Simulation summary

1. Ga-doped wurtzite Al0.67Sc0.33N with Ga on 16.7% of cation sites, (0001) layer biaxially strained by -1%, one Al24Sc16Ga8N48 quasirandom cell, no configurational averaging: DFT (PBEsol) (remark: the same calculation in r2SCAN+rVV10 missed its lab check) electromechanical coupling kt² 13.7 %
2. Y-doped wurtzite GaN with Y on 16.7% of cation sites, fully relaxed, single Ga40Y8N48 SQS: DFT-LDA (remark: not checked against measurements) electromechanical coupling kt² 5.9 %
3. columnar-ordered In-substituted wurtzite AlN (In on 8.33% of cation sites, filled columns parallel to the c axis), no external stress, supercell composition Al44In4N48: hybrid DFT (HSE06) (remark: the same calculation in r2SCAN+rVV10 missed its lab check) electromechanical coupling kt² 6.3 %
4. Ca-doped wurtzite ZnO with Ca on 41.7% of cation sites, fully relaxed, single Zn28Ca20O48 SQS: DFT (r2SCAN) (remark: not checked against measurements) electromechanical coupling kt² 34.4 %
5. wurtzite AlN co-doped with Ca (33.3% of cation sites) and Ta (16.7% of cation sites), fully relaxed, single Al24Ca16Ta8N48 SQS: r2SCAN+rVV10 (remark: this method missed its lab check; functionals disagree widely) electromechanical coupling kt² 21.7 %
6. Be-doped wurtzite ZnO with Be on 8.33% of cation sites, (0001) layer biaxially strained by 0%, one Zn44Be4O48 quasirandom cell, no configurational averaging: DFT (r2SCAN) (remark: not checked against measurements) electromechanical coupling kt² 7.0 %
7. wurtzite AlN co-doped with Zn (16.7% of cation sites) and Ti (16.7% of cation sites), (0001) layer biaxially strained by +1%, one Al32Zn8Ti8N48 quasirandom cell, no configurational averaging: DFT (PBEsol) (remark: the same calculation in r2SCAN+rVV10 missed its lab check) electromechanical coupling kt² 11.9 %
8. wurtzite Al0.75Sc0.25N with Be on 18.8% of the cation sites and compensating vacancies on 6.25% of the N sites, fully relaxed, single Al27Sc12Be9N45 SQS: DFT (PBEsol) (remark: the same calculation in r2SCAN+rVV10 missed its lab check) electromechanical coupling kt² 25.7 %
9. La-doped wurtzite GaN with La on 33.3% of cation sites, (0001) layer biaxially strained by 0%, one Ga32La16N48 quasirandom cell, no configurational averaging: DFT (r2SCAN) (remark: not checked against measurements) electromechanical coupling kt² 2.4 %
10. wurtzite AlN with Ca on 12.5% of the cation sites and compensating vacancies on 4.17% of the N sites, stress-free, one quasi-random Al42Ca6N46 cell: DFT (PBEsol) (remark: the same calculation in r2SCAN+rVV10 missed its lab check) electromechanical coupling kt² 10.3 %
11. wurtzite-type ZnO containing La at 12.5% of cation sites and charge-balancing cation vacancies at 6.25% of cation sites, fully relaxed, single Zn39La6O48 SQS: DFT (r2SCAN) (remark: not checked against measurements) electromechanical coupling kt² 8.4 %
12. wurtzite-type Al0.67Sc0.33N doped with beryllium on 4.17% of the cation sites and oxygen on 4.17% of the anion sites, fully relaxed, single Al30Sc16Be2N46O2 SQS: r2SCAN+rVV10 (remark: this method missed its lab check) electromechanical coupling kt² 22.3 %
13. Y-doped wurtzite Al0.67Sc0.33N with Y on 8.33% of cation sites, fully relaxed, single Al28Sc16Y4N48 SQS: DFT (r2SCAN) (remark: the same calculation in r2SCAN+rVV10 missed its lab check) electromechanical coupling kt² 20.5 %
14. wurtzite ZnO with uncompensated vacancies on 6.25% of the O sites, stress-free, Zn48O45 cell: DFT (r2SCAN) (remark: not checked against measurements) electromechanical coupling kt² 6.4 %
15. wurtzite GaN co-doped with Ca (8.33% of cation sites) and Hf (8.33% of cation sites), (0001) layer biaxially strained by +2%, one Ga40Ca4Hf4N48 quasirandom cell, no configurational averaging: DFT-LDA (remark: not checked against measurements) electromechanical coupling kt² 7.4 %
16. Y-doped wurtzite Al0.75Sc0.25N with Y on 16.7% of cation sites, (0001) layer biaxially strained by +2%, one Al28Sc12Y8N48 quasirandom cell, no configurational averaging: r2SCAN+rVV10 (remark: this method missed its lab check) electromechanical coupling kt² 28.5 %
17. wurtzite GaN co-doped with Zn (12.5% of cation sites) and Zr (12.5% of cation sites), fully relaxed, single Ga36Zn6Zr6N48 SQS: DFT (r2SCAN) (remark: not checked against measurements) electromechanical coupling kt² 6.3 %
18. Gd-doped wurtzite Ga0.75Sc0.25N with Gd on 8.33% of cation sites, fully relaxed, single Ga32Sc12Gd4N48 SQS: DFT (PBEsol) (remark: not checked against measurements) electromechanical coupling kt² 11.2 %
19. column-ordered wurtzite AlN with dopants occupying complete c-axis columns (Mg on 25% and Zr on 25% of all cation sites), no external stress, supercell composition Al24Mg12Zr12N48: DFT (r2SCAN) (remark: the same calculation in r2SCAN+rVV10 missed its lab check) electromechanical coupling kt² 19.5 %
20. Y-doped wurtzite Al0.75Sc0.25N with Y on 8.33% of cation sites, (0001) layer biaxially strained by -2%, one Al32Sc12Y4N48 quasirandom cell, no configurational averaging: r2SCAN+rVV10 (remark: this method missed its lab check) electromechanical coupling kt² 11.0 %
21. Y-doped wurtzite AlN with Y on 33.3% of cation sites, fully relaxed, single Al32Y16N48 SQS: DFT (r2SCAN) (remark: the same calculation in r2SCAN+rVV10 missed its lab check) electromechanical coupling kt² 13.0 %
22. wurtzite Al0.75Sc0.25N with La on 8.33% of the cation sites, (0001) film at -2% biaxial strain, one quasi-random Al32Sc12La4N48 cell: DFT-LDA (remark: the same calculation in r2SCAN+rVV10 missed its lab check) electromechanical coupling kt² 12.5 %
23. ZnO in the wurtzite structure, σ = 0: DFT-LDA (remark: not checked against measurements) electromechanical coupling kt² 7.5 %
24. wurtzite AlN with Er on 4.17% of the cation sites, stress-free, one quasi-random Al46Er2N48 cell: DFT (PBEsol) (remark: the same calculation in r2SCAN+rVV10 missed its lab check) electromechanical coupling kt² 8.4 %